Calculated properties

According to SevenNet-l3i5 (machine-learned potential), orthorhombic TaWMo2P4 [Pmm2, no. 25] has a volume of 14.9 Å³ per atom.